DFT results

Ca2SiB7 (Pmc21), compare: mixture by RPBE against the same mixture => RPBE energy relative to the mixture of competing phases 38 meV per atom